C54 TiSi<sub>2</sub> (011) twin boundary with interstitial carbon, 0.88 solute atoms per nm², with a the shortest axis and c the longest; DFT-r2SCAN; nearest-neighbor C-Si distance (shortest): 1.92 angstrom; C solute Bader net charge: -2.68 e; Δδ<sub>n</sub> (normal expansion, relative to clean GB): 0.03 angstrom